Simulation summary

Crystal & Case & Method & Remark & ¹⁷O quadrupolar coupling constant C_Q [MHz] \\
\hline
low-density a-InGaZnO4 model with ρ = 5.53 g·cm⁻³ & O atom (bonded to 3 In and 1 Zn at 2.08 to 2.18 Å), quenched structure 5, no defects & HSE06 on r²SCAN geometries & such values missed their lab check; a learned potential made the glass & 1.59 \\